When Zn$_{2}$HfO$_{4}$ (Imma) is calculated with GGA-PBEsol, the hole conductivity effective mass (directional harmonic mean) is 1.437 m_e, the arithmetic mean of the Voigt and Reuss shear moduli is 57.82 GPa, the VRH Young's modulus is 154.6 GPa, the isotropic Poisson ratio (VRH) is 0.337 and the polycrystalline longitudinal elastic wave velocity v$_{l}$ is 5.565 km/s. We ran GGA-PBEsol on Zr$_{2}$Ta$_{2}$SiGe (Cmcm) (remark: doubtful: it relaxed to a cell whose proportions differ from the given one's by over 8%) and found that its ΔE$_{f}$ is -0.74 eV per atom.